Calculated properties

gaseous PH(tBu), name: (tert-butyl)hydridophosphorus by binary-encounter-Bethe (BEB) theory on G0W0 levels//ωB97X-D3(BJ) (remark: not checked against measurements) -> electron energy E_max at peak ionization cross section 68 eV
amorphous In-Ga-Zn oxide (In:Ga:Zn = 1:4:1), O atom (neighbours Ga at 1.90 Å (which has 4 O), Ga at 1.93 Å (5 O), Ga at 2.01 Å (5 O), Zn at 2.05 Å (4 O); 2.34 Å from the defect) at an O vacancy (charge 0; the missing O was bonded to 1 In, 1 Ga and 2 Zn; nearest metals Zn at 1.7 Å, In at 1.7 Å, Zn at 1.8 Å, Ga at 2.4 Å and Ga at 3.6 Å), 1 eV broadening, energy scale calibrated to ZnO's measured peak by LAK with a full core hole on r²SCAN geometries (remark: not checked against measurements; a learned potential made the glass) -> O K-edge XANES peak height (absolute cross section, peak 1 of 3) 1.48 Mb, cross section at the 2nd of 3 maxima in the O K-edge NEXAFS 0.53 Mb, O K-edge absorption cross section at the 3rd of 3 peaks 0.55 Mb
GaAs (gallium monoarsenide), gallium-on-arsenic antisite neighboring boron incorporated on the gallium sublattice, charge +1, spin 1/2, about Cs symmetry, nucleus: As with 4 Ga at 2.45 to 2.48 Å, 3.79 Å from the atom with the most spin, mean of 2 alike by DD-PBE0 on HSE06 geometries (remark: probably depends on the cell's size) -> C_Q(⁷⁵As) 30.5 MHz, Voronoi spin population of the atom 0.031 electrons
reaction of Ir(EtCp)(CO)2 with OH in the gas phase to form Ir(cyclo[C(CHCH3)CHCHCHCH])(CO)2 + H2O by r²SCAN-D4//ωB97X-D3(BJ) (remark: the same calculation in ωB97M-V missed its lab check on transition metals' reaction enthalpies) -> ΔH_r(T = 298 K) -133.5 kJ mol⁻¹
amorphous In-Ga-Zn oxide (In:Ga:Zn = 2:1:2), O atom (bonded to 2 In and 2 Zn; 2.63 Å from the defect) at an O vacancy with one H 2.3 Å away (charge -1; as H on metal; the missing O was bonded to 2 In and 1 Zn; the metals nearest to the vacant site are In at 1.6 Å, In at 1.8 Å, Zn at 2.3 Å, Zn at 2.8 Å and Zn at 3.3 Å) by HSE06 on r²SCAN geometries (remark: such values missed their lab check; a learned potential made the glass; metals trap two of the electrons, and in HSE06 such forms are almost never as stable as charge +1) -> ¹⁷O quadrupolar coupling constant C_Q 1.55 MHz
single Ni atom adsorbed on Cu(100) at a biaxial strain of −1.5% by r²SCAN+rVV10 (remark: not checked against measurements) -> lowest-barrier direction's hop activation energy 0.627 eV, activation energy for adatom exchange with a surface atom 0.991 eV
cyclo[CH(SiI)CHCHCHCH]* → cyclo[CH(Si)CHCHCHCH]* + I* over Si-terminated HfSi(210) in the b < c < a axis setting by harmonic transition-state theory on r²SCAN+rVV10//rev-vdW-DF2 (remark: the same calculation in rev-vdW-DF2 missed its lab check on barriers) -> log10 k_fwd (s⁻¹) at 200 °C 9.6, log10 k_fwd (s⁻¹) at 300 °C 10.1, log10 k_fwd (s⁻¹) at 400 °C 10.4, log10 of the reverse reaction rate per site in s⁻¹ at unit coverages and 300 °C 12.3
interstitial F in amorphous Ga-Zn oxide (Ga:Zn = 5:1) by DFT-r2SCAN (remark: a learned potential made the glass; not checked against measurements; a lower hop is often missed; one hop doesn't show how mobile it is) -> spread (standard deviation) across sites of the lowest one-hop diffusion barrier of F, charge -1 0.36 eV
3C-SiC(001) (2×1), H-covered apart from the site, reaction NH2* → NH* + H* (decomposition of an adsorbed fragment; the group's H moves to a surface Si atom that is bonded to its site) at the two atoms of one dimer (Si-NH2 and bare Si), surface supercell of 1.52 nm² by r²SCAN+rVV10 (remark: not checked against measurements; other bonds change too; the reference surface relaxed to a lower form) -> reaction energy 1.86 eV
Al(CH3)3(a) + RuF5(a) → Al(CH3)3F(a) + RuF4(a) on a Ru(0001) surface by harmonic transition-state theory on RPBE//rev-vdW-DF2 (remark: a lower path, on which other bonds change too, may exist; the barrier may be far too high, as the top wasn't joined to the reactant; no saddle, as the path falls straight to the products; further bonds break past the saddle) -> log10 of the forward rate constant in site⁻¹ s⁻¹ at 200 °C and unit coverages 5.0, log10 of the forward rate constant in site⁻¹ s⁻¹ at 300 °C and unit coverages 6.3, log10 of the forward rate constant in site⁻¹ s⁻¹ at 400 °C and unit coverages 7.3
MgO2Zn (Pmc21, orthorhombic), boron interstitial, ordered alloy by DD-RSH-CAM -> nearest-neighbour B–O distance, charge state +3 1.37 Å, nearest-neighbour B–O distance, charge state +1 1.34 Å, nearest-neighbour B–O distance, charge state 0 1.28 Å
ZnF2(101) slab, reaction Zn(acac)* + F* → Zn vacancy + ZnF(acac)(g) at a top Zn atom (originally bonded to 5 F), cell area 1.32 nm² by r²SCAN+rVV10 (remark: not checked against measurements) -> desorption energy of the etching product 3.69 eV
RuTi (Pm-3m, cubic), nitrogen trapped by the ruthenium vacancy by RPBE on rescaled r²SCAN geometries (remark: not checked against measurements) -> log₁₀(N_vac/N_host) for a trapped N fraction of 0.5 at T = 100 °C -21.9, log₁₀(N_vac/N_host) for a trapped N fraction of 0.5 at T = 400 °C -12.3, log₁₀(N_vac/N_host) for a trapped N fraction of 0.5 at T = 800 °C -7.9
hydrogen interstitial in low-density a-InGaZnO4 with a density of 5.24 g cm⁻³, sample #1 (168 atoms), Fermi level at the CBM, relative to ½H2 by HISS (remark: a learned potential made the glass; not checked against measurements) -> formation energy at the most stable site in charge state +1 -0.41 eV
interstitial B near the interface of HfO2/SiO2 on Si(001) (model 2), 0.0 Å into the amorphous SiO2 from interface 3, the second interface of SiO2 with HfO2, bonded to 2 O at charge +3, bonded to 2 Hf + 1 O at charge -1 by DFT-r2SCAN (remark: one site in one model; one charge is only metastable; includes a wider rearrangement of the stack; the defect moves or rebonds away from this site; not converged with the cell's size; its depth differs with its charge; the same calculation in HSE06 missed its lab check) -> (+3/+1) charge transition level above the Si VBM -1.03 eV, (+2/+1) charge transition level above the Si VBM -1.82 eV, (+1/0) charge transition level above the Si VBM 2.89 eV
monoclinic zirconium(IV) oxide, silicon incorporated on the zirconium sublattice, neutral charge state, relaxed off-site Si, orientation-averaged by PBEsol (partly with r²SCAN force constants) + T-matrix and Boltzmann transport (remark: the same calculation in r2SCAN missed its lab check; the host's anharmonic force constants fit less well than usual) -> κ_lat(300 K) at a defect concentration of 1×10¹⁷ cm⁻³ 10.7 W/(m·K), lattice thermal conductivity κ_L (300 K, 1e18 defects/cm³) 10.7 W/(m·K), k_L (300 K, defect conc. 1e19 cm⁻³) 10.4 W/(m·K), k_ph (300 K, defect conc. 1e20 cm⁻³) 8.37 W/(m·K), lattice thermal conductivity at 300 K for a defect concentration of 1 × 10²¹ cm⁻³ 4.36 W/(m·K)
GaN (gallium mononitride), lithium incorporated on the gallium sublattice, charge -2, C3v symmetry, local vibrational mode: the 7th highest of 7, in a phonon gap by DFT-r2SCAN (remark: its lab check passed, but had no case like this) -> harmonic frequency shift on replacing the defect's ⁷Li with ⁶Li 9.6 1/cm, change in harmonic vibrational frequency upon ¹⁵N labeling of one ¹⁴N located 2.03 Å from the Li of the defect -3.1 1/cm
Si3N4 on Si(111), N vacancy (charge +1; 3.6 Å into the amorphous Si3N4 from the interface; nearest its centre are Si at 1.2 Å, Si at 1.4 Å and N at 2.1 Å) in a stack by PBEsol on HSE06 geometries (remark: atoms' shifts narrowly missed their lab check; one small model of the interface; atoms move off their sites) -> initial-state contribution to the defect-induced Si 2p binding-energy shift ΔE_B of an individual atom 3.2 Å from the defect center (algebraically higher of 2 distinct shifts at that distance) 0.44 eV, Si 2p ΔBE due to the defect (initial state, single atom, r = 3.5 Å from the defect centre) 0.19 eV, Si 2p ΔBE due to the defect (initial state, single atom, r = 3.6 Å from the defect centre) 0.48 eV
SiOₓ (amorphous, x = 1.5, cell formula Si44O66), one He atom, at one cell's bottleneck, in a ring of 7 Si and 7 O atoms, centred 2.3 Å from the nearest atom of the undisturbed glass, closest contact He to O 2.42 Å by transition-state theory on r²SCAN+rVV10 (remark: not checked against measurements; the glass is a bond-switching model; uncertain by an order of magnitude or more; a real film may be far more permeable) -> decadic logarithm of the gas permeability coefficient in mol·m⁻¹·s⁻¹·Pa⁻¹ for that cell at infinite dilution and 25 °C -16.3, decadic logarithm of the gas permeability coefficient in mol·m⁻¹·s⁻¹·Pa⁻¹ for that cell at infinite dilution and 200 °C -15.1, decadic logarithm of the gas permeability coefficient in mol·m⁻¹·s⁻¹·Pa⁻¹ for that cell at infinite dilution and 400 °C -14.5, decadic logarithm of the gas permeability coefficient in mol·m⁻¹·s⁻¹·Pa⁻¹ for that cell at infinite dilution and 900 °C -13.8
rutile GeO2 (P42/mnm) doped with W on 4.17% of the Ge sites (1.5×10²¹ cm⁻³), neutral dopants repeated periodically, r2SCAN lattice constants of the undoped host, site symmetry mmm (D_2h), SOC neglected by DFT-r2SCAN (remark: not checked against measurements; another form is close in energy, and other methods may prefer it; dopant states pin the Fermi level, so the carrier count is an estimate) -> mean energy of the lowest minority-spin W d level in the conduction band above the valence band edge 3.92 eV, lower band edge of the lowest minority-channel W d resonance in the conduction band with respect to the VBM 3.84 eV, E_top − E_VBM of the lowest minority-spin W d resonance in the conduction band 3.97 eV, filling fraction of the lowest-lying minority-spin W d state in the conduction band 0.0 %, localisation on the W atom of the lowest minority-spin W d band in the conduction band 64 %
the reaction Ti(N(CH3)2)3(Cp)* → Ti(N(CH3)2)3* + (Cp)* on Si-terminated C54-TiSi2(111) precovered with 3.3 N(CH3)2 per nm², 1.82 nm² cell by optB88-vdW//rev-vdW-DF2 (remark: the same calculation in rev-vdW-DF2 missed its lab check on clean surfaces' barriers; it binds differently on the clean surface) -> E_TS(covered) − E_TS(clean), both relative to the gas phase 1.53 eV
amorphous Ta2O5 with 4.7 OH groups/nm², surface O atom (bonded to 2 Ta, and to Ti of the adsorbate; 1.8 Å below the adsorbate-free surface's top heavy atom) beside the adsorbed product of the step O-H* + Ti(OiPr)4 → O-Ti(OiPr)3* + iPrOH, coverage 0.79 × 10¹⁴ cm⁻² by r²SCAN on r²SCAN+rVV10 geometries (remark: one small patch, and a learned potential made the glass; the surface is metastable, as it has a lower form; the product may have lower forms) -> ground-state Bader charge of O -1.25 e, Bader charge on O in the core-hole state, including the charge of the hole -0.78 e
the gas-phase dissociative ionization e⁻ + TiCl4(thf) → TiCl3(thf) + Cl⁺ + 2 e⁻, thf: tetrahydrofuran by ωB97M-V//ωB97X-D3(BJ) (remark: not checked against measurements) -> thermochemical threshold E_th(0 K) 15.84 eV
amorphous indium-zinc oxide (1:2 In:Zn), Zn atom (with a share of the trapped electrons; neighbours O at 1.96, 1.99 and 2.02 Å; nearest metal Zn at 2.49 Å; 4.01 Å from the defect) at interstitial H (charge -1; as a hydroxyl; nearest metals Zn at 2.5 Å, Zn at 2.6 Å, Zn at 2.6 Å, In at 2.7 Å and In at 2.7 Å) by r²SCAN ΔSCF (remark: not checked against measurements; a learned potential made the glass; it may ionize in a larger cell; metals trap two of the electrons, and in HSE06 such forms are almost never as stable as charge +1; includes a lasting rearrangement of the glass; without the cell's charged background, about 0.2 eV higher per unit of positive charge) -> ΔBE(Zn 2p) relative to the Zn mean in the defect-free film -0.24 eV